{"formula": "formation of neutral [Pt(C₂H₄NO₂)(OH)(H₂O)] and H⁺ from the [Pt(C₂H₄NO₂)(H₂O)₂]⁺ cation in water", "case": "ligand, in any protonation state: glycinate", "xc": "PBE0-D3(BJ)/SMD//B3LYP-D4 with 12 explicit outer waters", "remark": "the same calculation in ωB97M-V/SMD missed its lab check; the method's mean absolute error on like measurements is 2.2 log units", "pKa at 25 °C": 4.3}